Q: What does rev-vdW-DF2 give for the (001) surface of MoGe2 (space group Pnma) (12.8 Å film) (remark: doubtful: it includes the strain energy of another functional's geometry)?
A: The surface formation energy is 2.41 J/m^2.

Task: estimate the vdW-DF-C09 result for tetragonal BaNi<sub>2</sub>P<sub>2</sub> (space group #139).
Answer: density of electronic states g(E) within roughly 0.2 eV on either side of the Fermi level 0.730 states/eV per atom

Task: estimate the PBEsol result for the cubic BaPtSi(001) surface (space group #198) (13.3 Å film).
Answer: E<sub>vac</sub> − E<sub>F</sub> 3.08 eV

Task: estimate the TPSS result for an aluminum-on-zinc substitution (site 2 of 3) in hexagonal Zn<sub>5</sub>Ga (space group #187) (20% Al).
Answer: density of electronic states g(E) within roughly 0.4 eV on either side of the Fermi level 0.306 states/eV per atom

Q: What does PBE give for the (010) surface of Pt3Se2Te4 (space group Cm) (6.0 Å film)?
A: The surface formation energy is 0.65 J/m^2.

Task: estimate the PET-OMat-S (machine-learned potential) result for monoclinic CaAgZn (space group #12).
Answer: formation energy from the elements -0.33 eV per atom

Q: What does LDA give for cubic BaPtP (space group #198)?
A: The lattice parameter along the a axis is 6.453 Å.
Experimentally, it has a = 6.533 Å (SrSi2-type derivative).

Q: What does r2SCAN give for a neutral indium antisite on the phosphorus site in orthorhombic ordered In<sub>0.25</sub>Al<sub>0.75</sub>As<sub>0.25</sub>P<sub>0.25</sub>Sb<sub>0.5</sub> (space group #25) (32-atom cell, from the pure elements)?
A: The defect formation enthalpy ΔH<sub>f</sub> is 2.57 eV.